DFT results

Intact adsorbed TaCl5 on (101) face of alpha-cristobalite SiO₂ carrying 4.9 hydroxyls per square nanometre as single silanols (adsorbed at an areal density of 0.61/nm²) was studied in r²SCAN on r²SCAN+rVV10 geometries, where its adsorbate-induced VL shift vs. the surface before adsorption equals 0.22 eV.
Intact adsorbed 1,3-dimethylimidazol-2-ylidene on Si(100)-(2×1):Cl with Cl–Si–Si–Cl dimers (adsorbed at an areal density of 0.85/nm²) was studied in r²SCAN on r²SCAN+rVV10 geometries (remark: a bond of the surface opens), where its adsorbate-induced VL shift vs. the surface before adsorption equals -1.55 eV.
Within r²SCAN on r²SCAN+rVV10 geometries, reacted Mo(NMe2)4 (turned into C8H25MoN4 (with H from the slab, on O)) on a-Al₂O₃ (7.2 OH/nm²) (adsorbed at an areal density of 0.90/nm²) (remark: one small patch, and a learned potential made the glass; the surface is metastable, as it has a lower form; other products may be lower) is found to have an adsorbate-induced VL shift vs. the surface before adsorption of -1.29 eV.
Within r²SCAN on r²SCAN+rVV10 geometries, reacted acetylacetone (enol) (split into C5H7O2 (on Hf) and H (on O)) on hydroxylated monoclinic HfO₂(001) surface (7.6 bridging OH/nm²) (adsorbed at an areal density of 0.95/nm²) (remark: other products may be lower) is found to have an adsorbate-induced VL shift vs. the surface before adsorption of -0.58 eV.